* Al2Au2Zr, (100) thin film, about 8 Å thick, with Sn for the outermost Al: rMS-RPBEl vacuum work function 4.50 eV